Computed values

| Compound | Space group | Case | Theory | Remark | Result |
|---|---|---|---|---|---|
| K<sub>2</sub>SBr<sub>3</sub>Cl<sub>3</sub> | Fmm2 | - | GGA-PBEsol | doubtful | hole effective mass m<sub>h</sub>* harmonically averaged over directions 0.967 m_0 |
| AgAl3AsPTe2 | I212121 | - | HSE | - | hole effective mass m<sub>h</sub>* harmonically averaged over directions 0.634 m_0; mixing energy relative to AgAl<sub>3</sub>As<sub>2</sub>Te<sub>2</sub> and AgAl<sub>3</sub>P<sub>2</sub>Te<sub>2</sub> in the P-4m2 structure 0.735 meV atom⁻¹ |
| BaSr<sub>2</sub>O<sub>3</sub> | Immm | - | r2SCAN-L | doubtful | hole effective mass m<sub>h</sub>* harmonically averaged over directions 1.019 m_0 |
| Ba<sub>2</sub>Sr<sub>2</sub>SnS<sub>5</sub> | Cm | - | TASK | doubtful | hole effective mass m<sub>h</sub>* harmonically averaged over directions 0.478 m_0 |
| YScIn<sub>2</sub>N<sub>4</sub> | P2<sub>1</sub>/m | - | GGA-PBEsol | doubtful | hole effective mass m<sub>h</sub>* harmonically averaged over directions 0.515 m_0 |
| CdZn2STeSe | I212121 | - | r²SCAN | - | hole effective mass m<sub>h</sub>* harmonically averaged over directions 0.415 m_0; mixing energy relative to CdZn<sub>2</sub>STe<sub>2</sub> and CdZn<sub>2</sub>SSe<sub>2</sub> in the C222 structure 10.92 meV atom⁻¹ |
| HgHI | P1 | 2D sheet, layer count 1 | DFT-LDA | - | hole effective mass m<sub>h</sub>* harmonically averaged over directions 0.506 m_0 |
| SrPb2Te3 | C2/m | - | GLLB-SC | doubtful | hole effective mass m<sub>h</sub>* harmonically averaged over directions 0.227 m_0 |
| Zn2Ga2N2SO | Pm | - | GGA-PBEsol | doubtful: the gap is so narrow that the bands may be inverted | hole effective mass m<sub>h</sub>* harmonically averaged over directions 0.306 m_0 |
| BaHAt | P4/nmm | - | mBEEF | - | hole effective mass m<sub>h</sub>* harmonically averaged over directions 0.627 m_0 |
| GaAl2B2P5 | Imm2 | - | TM | - | hole effective mass m<sub>h</sub>* harmonically averaged over directions 0.293 m_0 |
| KAl<sub>2</sub>NbO<sub>6</sub> | C2/c | - | GGA-PBEsol | doubtful | hole effective mass m<sub>h</sub>* harmonically averaged over directions 4.323 m_0 |